Computed values

[r2SCAN meta-GGA] Zr5Re24 (I-43m): elastic constant (C11) = 490 GPa, elastic constant (C12) = 229 GPa, elastic constant (C44) = 90.6 GPa
[r2SCAN meta-GGA] ScPdAu (I4mm): elastic constant (C11) = 157 GPa, elastic constant (C12) = 123 GPa, elastic constant (C13) = 106 GPa, elastic constant (C33) = 211 GPa, elastic constant (C44) = 52.0 GPa, elastic constant (C66) = 77.1 GPa
[r²SCAN+rVV10] C12H22CdCl2N4S2 (P-1): elastic constant (C45) = -2.1 GPa, elastic constant (C46) = -2.6 GPa, elastic constant (C56) = 1.2 GPa
[r2SCAN meta-GGA] YAu6Ga (C2/m): elastic constant (C46) = 2.6 GPa
[r2SCAN meta-GGA] RbEu(SO4)2 (C2/c, #15): elastic constant (C11) = 40.5 GPa, elastic constant (C12) = 21.6 GPa, elastic constant (C13) = 19.0 GPa, elastic constant (C22) = 86.6 GPa, elastic constant (C23) = 21.8 GPa, elastic constant (C33) = 67.9 GPa
[r2SCAN meta-GGA] Ho5In3 (I4/mcm): elastic constant (C11) = 127 GPa, elastic constant (C12) = 33.8 GPa, elastic constant (C13) = 33.9 GPa, elastic constant (C33) = 85.1 GPa, elastic constant (C44) = 12.9 GPa, elastic constant (C66) = 49.4 GPa
[r²SCAN+rVV10] Er(OH)2Cl (P21/m, #11): elastic constant (C11) = 122 GPa, elastic constant (C12) = 52.0 GPa, elastic constant (C13) = 20.5 GPa, elastic constant (C22) = 169 GPa, elastic constant (C23) = 44.7 GPa, elastic constant (C33) = 101 GPa
[r2SCAN meta-GGA] Y2Ru2Si2C (C2/m, #12): elastic constant (C11) = 205 GPa, elastic constant (C12) = 105 GPa, elastic constant (C13) = 75.7 GPa, elastic constant (C22) = 244 GPa, elastic constant (C23) = 92.3 GPa, elastic constant (C33) = 253 GPa
[r2SCAN meta-GGA] Mg4AgGa3 (Pmma, #51) (remark: elastically unstable): elastic constant (C11) = 94.1 GPa, elastic constant (C12) = 43.3 GPa, elastic constant (C13) = 40.2 GPa, elastic constant (C22) = 64.9 GPa, elastic constant (C23) = 58.1 GPa, elastic constant (C33) = 83.2 GPa
[r²SCAN+U] Ag3FeF8 (P1, #1): elastic constant (C44) = 9.9 GPa, elastic constant (C55) = 8.5 GPa, elastic constant (C66) = 6.5 GPa, elastic constant (C14) = 0.4 GPa, elastic constant (C15) = 2.3 GPa, elastic constant (C16) = -1.0 GPa
[r2SCAN meta-GGA] La3Pd2Zn4 (C2/m, #12): elastic constant (C44) = 14.8 GPa, elastic constant (C55) = 18.3 GPa, elastic constant (C66) = 14.5 GPa, elastic constant (C15) = -11.0 GPa, elastic constant (C25) = -11.2 GPa, elastic constant (C35) = -11.3 GPa
[r2SCAN meta-GGA] VRh (Cmmm): elastic constant (C44) = 136 GPa, elastic constant (C55) = 61.1 GPa, elastic constant (C66) = 99.5 GPa
[r²SCAN+rVV10] Y6CoBr10 (P-1): elastic constant (C45) = 3.0 GPa, elastic constant (C46) = -1.5 GPa, elastic constant (C56) = -0.5 GPa
[r²SCAN+rVV10] Rb2CeAg2Se4 (C2/m): elastic constant (C46) = 2.0 GPa
[r2SCAN meta-GGA] ZrTa2Nb3 (P4/mmm, #123): elastic constant (C11) = 227 GPa, elastic constant (C12) = 114 GPa, elastic constant (C13) = 126 GPa, elastic constant (C33) = 213 GPa, elastic constant (C44) = 32.0 GPa, elastic constant (C66) = 31.5 GPa
[r2SCAN meta-GGA] Sc2Co2Sn2C (C2/m, #12): elastic constant (C11) = 159 GPa, elastic constant (C12) = 75.4 GPa, elastic constant (C13) = 50.6 GPa, elastic constant (C22) = 135 GPa, elastic constant (C23) = 92.9 GPa, elastic constant (C33) = 158 GPa
[r²SCAN+U+rVV10] vanadium oxymonochloride (Pmmn, #59): elastic constant (C44) = 13.0 GPa, elastic constant (C55) = 16.3 GPa, elastic constant (C66) = 56.7 GPa
[r2SCAN meta-GGA] Hf5TaC6 (C2/m, #12): elastic constant (C46) = 10.5 GPa
[r2SCAN meta-GGA] CrRh4ZnGa2 (P4/mmm, #123): elastic constant (C11) = 339 GPa, elastic constant (C12) = 108 GPa, elastic constant (C13) = 174 GPa, elastic constant (C33) = 283 GPa, elastic constant (C44) = 119 GPa, elastic constant (C66) = 65.0 GPa
[r²SCAN+rVV10] MnTaS4 (C2/m, #12): elastic constant (C11) = 42.7 GPa, elastic constant (C12) = 18.0 GPa, elastic constant (C13) = 27.1 GPa, elastic constant (C22) = 127 GPa, elastic constant (C23) = 17.6 GPa, elastic constant (C33) = 97.5 GPa
[r2SCAN meta-GGA] LaNiAl4Ge2 (R-3m, #166): elastic constant (C11) = 177 GPa, elastic constant (C12) = 48.8 GPa, elastic constant (C13) = 46.8 GPa, elastic constant (C33) = 172 GPa, elastic constant (C44) = 55.0 GPa, elastic constant (C14) = 14.3 GPa
[r²SCAN+rVV10] C12H12N4 (P21/c, #14): elastic constant (C46) = -0.6 GPa
[r2SCAN meta-GGA] Y3Pt7Au2 (R-3m, #166): elastic constant (C11) = 270 GPa, elastic constant (C12) = 141 GPa, elastic constant (C13) = 115 GPa, elastic constant (C33) = 295 GPa, elastic constant (C44) = 36.3 GPa, elastic constant (C14) = 12.5 GPa
[r2SCAN meta-GGA] BiCuS (P1): elastic constant (C11) = 117 GPa, elastic constant (C12) = 11.7 GPa, elastic constant (C13) = 31.7 GPa, elastic constant (C22) = 68.0 GPa, elastic constant (C23) = 14.2 GPa, elastic constant (C33) = 54.1 GPa